First-principles data

Formula & Space group & Method & Result \\
\hline
cubic Sr2InRhO6 & Fm-3m & r²SCAN & reflectance (450 nm) 15 %; reflectance (550 nm) 13 %; reflectance (633 nm) 15 %; reflectance (650 nm) 16 % \\
hexagonal CaAuAs & P6_3/mmc & HSE & theoretical band gap with spin-orbit coupling 0.00 eV \\
hexagonal Y2AgAuSe4 & P-6m2 & r2SCAN+rVV10 shifted to the HSE06 gap & refractive index at long wavelengths 2.40; electronic permittivity 5.76; refractive index at 589 nm 2.57; birefringence at long wavelengths 0.280; birefringence at 589 nm 0.334; onset of direct absorption at 1 per μm 3.28 eV \\
Nb12AlSn3 & Pmmm & r²SCAN & bulk modulus 170 GPa \\
trigonal TlPbMn2Cl8 & P-3 & r2SCAN+U+rVV10 & energy of formation -1.26 eV per atom \\
tetragonal Ti5NbNi4 & P4/mmm & r²SCAN & shear modulus 47.3 GPa; Young's modulus 129 GPa; Poisson ratio 0.36; density 6.60 g/cm³; hydrostatic bulk modulus 159 GPa; universal anisotropy index 0.13 \\
orthorhombic NiIrGe2 & Pmc2_1 & r²SCAN & mean interband ε2 from 800 to 2500 nm 25 \\
rhombohedral BaBiO3 & R3 & r²SCAN & electron mass (in the ab plane) 3.2 m_e; electron mass (along c) 2.3 m_e \\
hexagonal Mn4SiO7 & P6_3 & HSE & sizes of the largest moments within atomic spheres (Mn) 4.17 μB \\
cubic Na10Be4Si4O17 & P-43m & r²SCAN & gap slope with pressure 90.6 meV/GPa; theoretical gap slope with log volume -6.87 eV; hydrostatic bulk modulus 75.9 GPa \\
tetragonal SrMgIn2Al & I-4m2 & r²SCAN & mean Bader charge (Sr) 1.38 e; mean Bader charge (Mg) 1.44 e; mean Bader charge (In) -1.51 e; mean Bader charge (Al) 0.21 e \\
monoclinic Sr13Al6Ge8O & C2/m & r²SCAN & states at the Fermi level 0.23 per eV per atom \\
hexagonal YAgO2 & P6_3/mmc & r²SCAN & electron mass (in the ab plane) 0.98 m_e; electron mass (along c) 0.39 m_e \\
MgNi2RhC & P4/mmm & r²SCAN & mean Bader charge (Mg) 1.61 e; mean Bader charge (Ni) -0.02 e; mean Bader charge (Rh) -0.56 e; mean Bader charge (C) -1.00 e \\
SrFeNiP2 & I-4m2 & r²SCAN & mean Bader charge (Sr) 1.43 e; mean Bader charge (Fe) 0.49 e; mean Bader charge (Ni) 0.05 e; mean Bader charge (P) -0.99 e \\
double perovskite Cs2AgInF6 & Fm-3m & r²SCAN & theoretical least direct gap 2.75 eV \\